First-principles data

## RbCaBi in P4/nmm, tetragonal
r2SCAN+rVV10 results
theoretical density: 4.40 g/cc
E_compound − E_competing phases: -84 meV per atom
crystal binding energy relative to isolated atoms: 2.75 eV/atom

## Na2CrOsO6 in R-3, rhombohedral
r2SCAN results
theoretical density: 6.03 g/cc
E_compound − E_competing phases: 55 meV per atom
crystal binding energy relative to isolated atoms: 4.80 eV/atom
DOS at the Fermi level: 0.25 per eV per atom